Simulation summary

| formula | symmetry | case | theory | result |
|---|---|---|---|---|
| Mg5Nb3O12 | R3c | (10-11) surface | DFT (PBEsol) | E_surf 1.35 J m⁻² |
| Ru2P2Se | P6_3/mmc | - | r2SCAN+rVV10 | calculated smallest valence-to-conduction band separation at the same k-point 0.83 eV |